DFT results

## Na$_3$CuO$_3$ in No. 136, +1.5% biaxial strain in the (110) plane
LDA results
remark: doubtful
average electron effective mass: 2.15 m_0